Crystal	Symmetry	System	Method	Static SCPH frequency of the lowest zone-center optical mode at 300 K using an MLIP [cm⁻¹]
NaCd4P3	No. 123	temperature: 300	PET-OMAD, anharmonic (SCPH), static frequency at 300 K (on a structure that the potential relaxed and DFT didn't)	40
CuScSe2	No. 156	temperature: 300	PET-MAD, anharmonic (SCPH), static frequency at 300 K, on a structure that the potential relaxed and DFT didn't	80
NaCuSe	No. 129	temperature: 300	PET-MAD, anharmonic (SCPH), static frequency at 300 K, on a structure that the potential relaxed and DFT didn't	61
hexagonal LiZnSb	P63mc	temperature: 300	PET-OMAD, anharmonic (SCPH), static frequency at 300 K (on a structure that the potential relaxed and DFT didn't)	59
RbMgSb	P63/mmc	temperature: 300	PET-MAD, anharmonic (SCPH), static frequency at 300 K, on a structure that the potential relaxed and DFT didn't	43
cubic perovskite sodium tantalate	-	temperature: 300	PET-OMAD, anharmonic (SCPH), static frequency at 300 K, on a structure that the potential relaxed and DFT didn't	116
CsAl2OF5	No. 119	temperature: 300	PET-MAD, anharmonic (SCPH), static frequency at 300 K, on a structure that the potential relaxed and DFT didn't	70
Cs2Na3(CN2)2(N3)	No. 69	temperature: 300	PET-MAD, anharmonic (SCPH), static frequency at 300 K, on a structure that the potential relaxed and DFT didn't	-52
rock-salt silver iodide	-	temperature: 300	PET-MAD, anharmonic (SCPH), static frequency at 300 K (on a structure that the potential relaxed and DFT didn't)	42
AlWO4	No. 12	temperature: 300	PET-MAD, anharmonic (SCPH), static frequency at 300 K, on a structure that the potential relaxed and DFT didn't	161
BaZnAsH	No. 129	temperature: 300	PET-OMat, anharmonic (SCPH), static frequency at 300 K, on a structure that the potential relaxed and DFT didn't	66
TlAgF4	No. 166	temperature: 300	PET-OMAD, anharmonic (SCPH), static frequency at 300 K (on a structure that the potential relaxed and DFT didn't)	56
lithium tetrafluoroborate	No. 82	temperature: 300	PET-MAD, anharmonic (SCPH), static frequency at 300 K, on a structure that the potential relaxed and DFT didn't	46
BaPdH3	No. 221	temperature: 300	PET-OMAD, anharmonic (SCPH), static frequency at 300 K, on a structure that the potential relaxed and DFT didn't	110
SrZnPF	P4/nmm	temperature: 300	PET-MAD, anharmonic (SCPH), static frequency at 300 K, on a structure that the potential relaxed and DFT didn't	72
KYSi	No. 129	temperature: 300	PET-OMAD, anharmonic (SCPH), static frequency at 300 K, on a structure that the potential relaxed and DFT didn't	53